{"formula": "CuAu3", "sg": "I-43m", "case": "(111) surface", "xc": "the study of adsorption in HSE06+D4 (starting from r2SCAN's structures)", "ΔE_ads of O (HSE06-D4) [eV]": 1.10, "E_ads of OH (HSE06+D4) [eV]": -0.36, "HSE06+D4 adsorption energy difference ΔE_O* − ΔE_OH* [eV]": 1.46}
{"formula": "La2Pb5Sn3(010) surface", "sg": "Cmmm, No. 65", "xc": "the study of adsorption in HSE06+D4 (starting from r2SCAN's structures)", "ΔE_ads of O (HSE06-D4) [eV]": 0.94}
{"formula": "TiPd4Zn3", "sg": "P21/m", "case": "(001) surface, slab: large", "xc": "the study of adsorption in HSE06+D4 (starting from r2SCAN's structures)", "ΔE_ads of O (HSE06-D4) [eV]": 1.03, "E_ads of CO (HSE06+D4) [eV]": -1.06, "HSE06+D4 adsorption energy difference ΔE_O* − ΔE_CO* [eV]": 2.09}
{"formula": "ZnIn2SiN4", "sg": "Pmn21", "case": "(110) surface", "xc": "the study of adsorption in HSE06+D4 (starting from r2SCAN's structures)", "ΔE_ads of O (HSE06-D4) [eV]": 2.04, "ΔE_ads of S (HSE06-D4) [eV]": -1.02, "E_ads(O) − E_ads(S) (HSE06+D4) [eV]": 3.06}
{"formula": "Ag2CdSnSe2S2(11-1) surface", "sg": "P2/m, No. 10", "xc": "the study of adsorption in HSE06+D4 (starting from r2SCAN+rVV10's structures)", "ΔE_ads of O (HSE06-D4) [eV]": 1.77, "ΔE_ads of S (HSE06-D4) [eV]": 0.34, "E_ads(O) − E_ads(S) (HSE06+D4) [eV]": 1.43}
{"formula": "Y2Te3(010) surface", "sg": "Fddd, No. 70", "xc": "the study of adsorption in HSE06+D4 (starting from r2SCAN's structures)", "ΔE_ads of O (HSE06-D4) [eV]": 0.38, "ΔE_ads of S (HSE06-D4) [eV]": -0.47, "E_ads(O) − E_ads(S) (HSE06+D4) [eV]": 0.85}
{"formula": "Ba2Sr4C9", "sg": "C2/m", "case": "(001) surface", "xc": "the study of adsorption in HSE06+D4 (starting from r2SCAN's structures)", "ΔE_ads of O (HSE06-D4) [eV]": 0.11, "ΔE_ads of S (HSE06-D4) [eV]": -1.82, "E_ads(O) − E_ads(S) (HSE06+D4) [eV]": 1.92}
{"formula": "Zn2SnSiN4(010) surface", "sg": "Pmn21, No. 31", "xc": "the study of adsorption in HSE06+D4 (starting from r2SCAN+rVV10's structures)", "ΔE_ads of O (HSE06-D4) [eV]": 2.61, "ΔE_ads of S (HSE06-D4) [eV]": 0.02, "E_ads(O) − E_ads(S) (HSE06+D4) [eV]": 2.59}
{"formula": "HgCd3Te2Se2(010) surface", "sg": "Pmn21, No. 31", "xc": "the study of adsorption in HSE06+D4 (starting from r2SCAN+rVV10's structures)", "ΔE_ads of O (HSE06-D4) [eV]": 2.45, "ΔE_ads of S (HSE06-D4) [eV]": 0.67, "E_ads(O) − E_ads(S) (HSE06+D4) [eV]": 1.78}
{"formula": "AgBiSe2(100) surface", "sg": "Fd-3m, No. 227", "xc": "the study of adsorption in HSE06+D4 (starting from r2SCAN's structures)", "ΔE_ads of O (HSE06-D4) [eV]": 2.06, "ΔE_ads of S (HSE06-D4) [eV]": 0.53, "E_ads(O) − E_ads(S) (HSE06+D4) [eV]": 1.53}
{"formula": "SrCa3GeSi", "sg": "Pmn21", "case": "(120) surface", "xc": "the study of adsorption in HSE06+D4 (starting from r2SCAN's structures)", "remark": "at this coverage", "ΔE_ads of O (HSE06-D4) [eV]": -2.30}
{"formula": "Sc2Se3(010) surface", "sg": "Fddd, No. 70", "xc": "the study of adsorption in HSE06+D4 (starting from r2SCAN's structures)", "ΔE_ads of O (HSE06-D4) [eV]": 1.02, "ΔE_ads of S (HSE06-D4) [eV]": -0.22, "E_ads(O) − E_ads(S) (HSE06+D4) [eV]": 1.25}
{"formula": "stannite CuZn2InSe4(102) surface", "xc": "the study of adsorption in HSE06+D4 (starting from r2SCAN's structures)", "ΔE_ads of O (HSE06-D4) [eV]": 2.36, "ΔE_ads of S (HSE06-D4) [eV]": 0.65, "E_ads(O) − E_ads(S) (HSE06+D4) [eV]": 1.71}
{"formula": "Ni2Zn3Ge(100) surface", "sg": "Fd-3m, No. 227", "xc": "the study of adsorption in HSE06+D4 (starting from r2SCAN+rVV10's structures)", "ΔE_ads of O (HSE06-D4) [eV]": 0.13}
{"formula": "stannite Cu2CdSnS4(001) surface", "xc": "the study of adsorption in HSE06+D4 (starting from r2SCAN+rVV10's structures)", "ΔE_ads of O (HSE06-D4) [eV]": 2.56, "ΔE_ads of S (HSE06-D4) [eV]": 1.14, "E_ads(O) − E_ads(S) (HSE06+D4) [eV]": 1.42}
{"formula": "CuZn2GaTe4(102) surface", "sg": "I-42m, No. 121", "xc": "the study of adsorption in HSE06+D4 (starting from r2SCAN+rVV10's structures)", "ΔE_ads of O (HSE06-D4) [eV]": 1.70, "ΔE_ads of S (HSE06-D4) [eV]": 0.35, "E_ads(O) − E_ads(S) (HSE06+D4) [eV]": 1.34}